Computed values

w-aluminum nitride, substitutional strontium impurity at the aluminum site, charge +1, spin 1, about Cs symmetry, nucleus: Al with 4 N at 1.87 to 1.90 Å, 4.5 Å from the atom with the most spin, mean of 2 alike by PBEsol on HSE06 geometries (remark: the isotropic part lacks core polarization) => ²⁷Al isotropic hyperfine coupling constant 1.96 MHz, b(²⁷Al) = (A_∥ − A_iso)/2 0.94 MHz
theta-Al2O3 (C2/m), N on O's site next to a vacancy of Al, charge -2, spin 1, on the Al site with 4 O at a mean 1.77 Å and the O site with 3 Al at a mean 1.83 Å, about Cs symmetry, nucleus: Al with 5 O at 1.84 to 2.09 Å and 1 N at 1.93 Å, 1.93 Å from the atom with the most spin, mean of 2 alike by PBEsol on HSE06 geometries (remark: the isotropic part lacks core polarization) => ²⁷Al isotropic hyperfine coupling constant -11.3 MHz, b(²⁷Al) = (A_∥ − A_iso)/2 2.49 MHz